Calculated properties

With GGA-PBEsol, we obtain for randomly located oxygen interstitial defects (O_i) in Ni-Al compound Ni2Al3 (P-3m1) (3.0 per 100 lattice sites, begun near sites of Ni, with those atoms pushed between the sites instead) (remark: not fully relaxed) a change in energy per interstitial if begun instead on the site that a learned potential chose of 0.80 eV and a per-interstitial energy change if relaxed from the site found by a DFT search instead of 0.70 eV.